{"compound": "Pca2₁ Hf0.5Zr0.5O2 with 6.25% Mg on cation sites, compensated by vacancies on 3.12% of O sites", "system": "zero external stress, one Hf15Zr15Mg2O62 SQS supercell, one domain, index 1 for the long axis and 3 for the polar axis, pointing along P relative to fluorite", "method": "DFT (LDA)", "remark": "not checked against measurements", "piezoelectric constant d33 [pm/V]": -1.6, "piezoelectric constant d31 [pm/V]": 1.4, "piezoelectric constant d32 [pm/V]": -2.6, "piezoelectric constant d15 [pm/V]": 1.5, "piezoelectric constant d24 [pm/V]": 11.6, "piezoelectric constant d33,f of a clamped film (along c) [pm/V]": -2.13}
{"compound": "amorphous Ga-Zn mixed oxide with a molar Ga-to-Zn ratio of 1:5", "system": "O atom (bonded to 1 Ga and 2 Zn; 3.00 Å from the defect) at interstitial H (charge -1; as a hydroxyl; nearest metals Zn at 2.5 Å, Zn at 2.6 Å, Zn at 2.7 Å, Zn at 3.0 Å and Zn at 3.0 Å)", "method": "HSE06 on r2SCAN geometries", "remark": "such values missed their lab check; a learned potential made the glass; it may ionize in a larger cell; metals trap two of the electrons, and in HSE06 such forms are almost never as stable as charge +1", "quadrupole coupling C_Q of ¹⁷O [MHz]": 4.92}
{"compound": "amorphous InGaZnO4", "system": "O atom (bonded to 1 In and 2 Ga at 1.82 to 2.09 Å), defect-free, quenched sample 2", "method": "LAK on r2SCAN geometries", "remark": "such values missed their lab check; a learned potential made the glass", "quadrupole coupling C_Q of ¹⁷O [MHz]": 4.55}
{"compound": "calcium monosilicide", "space_group": "#63", "system": "off-center substitutional Cl at the Ca site", "method": "RPBE", "remark": "not checked against measurements", "formation energy relative to that of Cl's most stable site (extreme Ca-rich limit, where a native defect costs no energy) [eV]": 3.74, "formation energy relative to that of Cl's most stable site (extreme Si-rich limit, where a native defect costs no energy) [eV]": 0.00, "formation energy relative to that of Cl's most stable site (chemical potentials midway between their two extremes) [eV]": 1.52}